Computed values

| crystal | space group | theory | result |
|---|---|---|---|
| Cs₂TlCrSe₃ | C2/m | GGA-PBE | volume 43.4 Å3/atom |
| TiCuAl | Amm2 | r²SCAN | calculated energy band gap 0.00 eV |
| ScRe₃Si₈ | P4/mmm | r²SCAN | volume 13.4 Å3/atom |
| NaGaS₂ | C2/c | vdW-DF3-opt2 | ΔHf -0.97 eV/atom |
| TiMn₆Ge₆ | Cmm2 | r²SCAN | volume 14.8 Å3/atom |
| K₂CrS₂ | Ibam | r²SCAN | volume 26.8 Å3/atom |
| ZrNiAl-type LaPdSn | - | GGA-PBE | ΔHf -0.94 eV/atom |
| KMn₂O₄ | P2₁/m | r2SCAN+U | largest site-resolved magnetic moment 3.31 μB; magnetisation μ0M 0.00 T; energy gain of the FM state over the most stable alternative spin configuration -1 meV per magnetic atom |